Computed values

[LDA] SnGe₃I₈ (R-3m): VRH shear modulus G = 9.20 GPa, polycrystalline Young's modulus (Hill) = 23.71 GPa, c11 = 41.28 GPa, c12 = 13.33 GPa, c13 = 10.08 GPa, c33 = 24.81 GPa
[PET-MAD-S 1.6 (machine-learned potential)] AlGaB₂As₄ (P-42m): VRH shear modulus G = 66.49 GPa, polycrystalline Young's modulus (Hill) = 160.3 GPa, maximum phonon frequency at Γ (simulation cell) = 609.6 cm-1, Poisson's ratio (Voigt–Reuss–Hill average) = 0.205, empirically predicted hardness H_V = 10.04 GPa, longitudinal acoustic velocity (polycrystalline average) = 6.108 km s⁻¹
[PET-MAD-S 1.6 (machine-learned potential)] In₅As₃Sb₂ (Cm): VRH shear modulus G = 23.01 GPa, polycrystalline Young's modulus (Hill) = 59.85 GPa, Poisson's ratio (Voigt–Reuss–Hill average) = 0.300, empirically predicted hardness H_V = 3.475 GPa, longitudinal acoustic velocity (polycrystalline average) = 3.792 km s⁻¹, v_t (polycrystal) = 2.026 km s⁻¹
[PET-MAD-S 1.6 (machine-learned potential)] HfTi₂N₃ (P-3m1): VRH shear modulus G = 148.8 GPa, polycrystalline Young's modulus (Hill) = 368.6 GPa, c11 = 416.1 GPa, c12 = 121.8 GPa, c13 = 160.8 GPa, c33 = 400.7 GPa
[PET-OMat-S (machine-learned potential)] Ta₂AsP (Imm2): VRH shear modulus G = 105.6 GPa, polycrystalline Young's modulus (Hill) = 267.4 GPa, Poisson's ratio (Voigt–Reuss–Hill average) = 0.266, longitudinal acoustic velocity (polycrystalline average) = 5.342 km s⁻¹, v_t (polycrystal) = 3.018 km s⁻¹, Debye temperature derived from elastic moduli = 390.6 K
[Stillinger-Weber (force field)] Cd2HgSSe2 (Imm2): VRH shear modulus G = 29.10 GPa, polycrystalline Young's modulus (Hill) = 74.53 GPa, Poisson's ratio (Voigt–Reuss–Hill average) = 0.281, longitudinal acoustic velocity (polycrystalline average) = 3.876 km s⁻¹, v_t (polycrystal) = 2.141 km s⁻¹, Debye temperature derived from elastic moduli = 237.2 K
[MACE-MPA-0+D3(BJ) (machine-learned potential)] Sb₂SeTe₂ (Pm): VRH shear modulus G = 16.66 GPa, polycrystalline Young's modulus (Hill) = 42.78 GPa
[GFN1-xTB (tight binding)] In₂AlGaP₃As (Cm): VRH shear modulus G = 25.98 GPa, polycrystalline Young's modulus (Hill) = 69.29 GPa, ΔH_mix relative to In₂Ga₂P₃As (Cmm2) and In₂Al₂P₃As (Cmm2) = -18.28 meV per atom, Poisson's ratio (Voigt–Reuss–Hill average) = 0.334, empirically predicted hardness H_V = 3.922 GPa, longitudinal acoustic velocity (polycrystalline average) = 4.925 km s⁻¹
[MACE-MPA-0 (machine-learned potential)] InAlO₃ (R-3c): VRH shear modulus G = 49.70 GPa, polycrystalline Young's modulus (Hill) = 136.2 GPa, c11 = 288.1 GPa, c12 = 233.4 GPa, c13 = 80.19 GPa, c33 = 262.4 GPa
[GGA-PBE] Hg2As3I (C2/c): VRH shear modulus G = 15.05 GPa, polycrystalline Young's modulus (Hill) = 39.13 GPa, Poisson's ratio (Voigt–Reuss–Hill average) = 0.300, longitudinal acoustic velocity (polycrystalline average) = 2.686 km s⁻¹, v_t (polycrystal) = 1.435 km s⁻¹
[GGA-PBEsol] chalcopyrite cadmium silicon arsenide: VRH shear modulus G = 32.67 GPa, polycrystalline Young's modulus (Hill) = 84.46 GPa, c11 = 101.4 GPa, c12 = 51.39 GPa, c13 = 54.66 GPa, c33 = 88.14 GPa
[MACE-MPA-0+D3(BJ) (machine-learned potential)] W₂MoS₄Se₂ (Cm): VRH shear modulus G = 48.07 GPa, polycrystalline Young's modulus (Hill) = 118.0 GPa, Poisson's ratio (Voigt–Reuss–Hill average) = 0.228